We ran MS-B86bl on a 2D slab of Ta₂CSb₂ [R-3m] (1 layer) (remark: doubtful) and found that its work function Φ is 4.36 eV.